Simulation summary

Calculations on Hf-site Li in monoclinic hafnium dioxide (space group P2_1/c) (μ_tot(q = -2) = 1 μB, μ_tot(q = -3) = 0 μB) with hybrid DFT (HSE06) (remark: one charge is never the lowest (negative U); from an extrapolated curve; such barriers missed their lab check, and real ones can be far lower) yield a Marcus barrier height for electron trapping at the defect with charge -2 of 1.62 eV. With DFT (r2SCAN), we obtain for Si-site In in 4H-carborundum (h configuration on the Si sublattice, M(q = 0) = 1 μ_B, M(q = -1) = 0 μ_B) (remark: such barriers missed their lab check, and real ones can be far lower) a ΔEb for h⁺ capture (Marcus), initial charge state -1 of 0.01 eV. Calculations on an Au interstitial defect in c-elemental silicon (N↑ − N↓ equivalent to 1 μB at q = 0 and 0 μB at q = -1, higher-lying local minimum at q = 0) with DD-r²SCAN (remark: one charge is never the lowest (negative U); other motions may carry the capture; the carrier changes its orbital on the way; one vibration describes it poorly; from an extrapolated curve; such barriers missed their lab check, and real ones can be far lower) yield a ΔEb for h⁺ capture (Marcus), initial charge state -1 of 0.01 eV. With DD-r²SCAN, we obtain for a pair made of Si-site Mg and Si-site Sn in quartz (silicon(IV) oxide) (space group P3_221) (μ_tot(q = +1) = 1 μB, μ_tot(q = 0) = 0 μB) (remark: it has rearranged away from the named sites; the same atoms are lower as another defect; such barriers missed their lab check, and real ones can be far lower) a ΔEb for h⁺ capture (Marcus), initial charge state 0 of 0.16 eV. With hybrid DFT (HSE06), we obtain for a vacancy of N in β-Si3N4 (space group P63/m) (on the N site with 3 Si neighbours at a mean 1.73 Å, net spin 0 μB at charge +1 and 1 μB at charge 0) (remark: the carrier changes its orbital on the way; such barriers missed their lab check, and real ones can be far lower) a Marcus barrier height for electron trapping at the defect with charge +1 of 0.77 eV, a classical hole-capture energy barrier from the crossing of the configuration-coordinate curves, initial charge 0 of 1.30 eV and a ΔEb for h⁺ capture (Marcus), initial charge state 0 of 0.72 eV. With hybrid DFT (HSE06), we obtain for a Ga-on-N antisite defect in α-gallium mononitride (N↑ − N↓ equivalent to 1 μB at q = +3 and 2 μB at q = +2, higher-lying local minimum at q = +2) (remark: one charge is never the lowest (negative U); one vibration describes it poorly; such barriers missed their lab check, and real ones can be far lower) a Marcus barrier height for electron trapping at the defect with charge +3 of 0.23 eV and a ΔEb for h⁺ capture (Marcus), initial charge state +2 of 0.00 eV. With hybrid DFT (HSE06), we obtain for Si-site Cr in zinc-blende Si0.5Ge0.5 (space group F-43m) (chemically ordered alloy, total spin moment of 2 μ_B in the 0 charge state and 3 μ_B in the -1 charge state) (remark: may be a broken-symmetry spin state; such barriers missed their lab check, and real ones can be far lower) a Marcus barrier height for electron trapping at the defect with charge 0 of 0.19 eV and a ΔEb for h⁺ capture (Marcus), initial charge state -1 of 0.46 eV.